DFT results

GFN1-xTB (tight binding) predicts that GaAl2P3 (P3m1) (at 2 GPa) has a cell volume per atom of 21.2 A^3/atom.

HSE predicts that LiCaRuGa3 (R3m) (+0.75% biaxial strain in the (0001) plane) has a theoretical band gap of 0.00 eV.

HSE gives Cu2CdI4 (P-42m) a formation energy from the elements of -0.60 eV/atom.

GGA-PBEsol predicts that Cs2MgI4 (I4/mmm) has a total (electronic + ionic) dielectric constant of 9.1.

MACE-MPA-0+D3(BJ) (machine-learned potential) gives InGaSSe (Cm) (-1.5% biaxial strain in the (001) plane) a cell volume per atom of 24.0 A^3/atom.

DFT-LDA gives ZrAsP (P4/nmm) an electronic DOS in a window of about ±0.2 eV centered on the Fermi energy of 0.371 states/eV per atom.

TPSS gives NaLiS (P4_2/mmc) (remark: doubtful) a harmonic mean of the directional hole effective masses of 0.921 m₀.

r²SCAN predicts that RbCsZn2P2 (P-3m1) has a harmonic mean of the directional hole effective masses of 0.219 m₀.

DD-RSH-CAM predicts that Cs2RbTlPd2S4 (Cm) (+3.38% shear strain between [001] and [010]) has a theoretical band gap of 2.69 eV.

optB88-vdW gives Li2CdGeBr6 (R3) an elastic stiffness coefficient c13 of 20.22 GPa, an elastic stiffness coefficient c33 of 43.13 GPa, an elastic stiffness coefficient c44 of 11.57 GPa, a VRH Poisson's ratio of 0.326, a longitudinal acoustic velocity (polycrystalline average) of 3.184 km s⁻¹ and an isotropic aggregate VS of 1.619 km s⁻¹.

HSE predicts that Co2AlSi (Fm-3m) (+0.8% biaxial strain in the (110) plane) (remark: without LO-TO splitting) has a highest Γ-point phonon frequency of 374 cm⁻¹.

SevenNet-l3i5 (machine-learned potential) gives Ba2CuAuO4 (C2/m) a Hill-averaged shear modulus GH of 21.35 GPa, a VRH-averaged elastic modulus E of 58.32 GPa, a VRH Poisson's ratio of 0.366, a longitudinal acoustic velocity (polycrystalline average) of 3.835 km s⁻¹, an isotropic aggregate VS of 1.765 km s⁻¹ and a Debye temperature from elastic wave velocities of 225.3 K.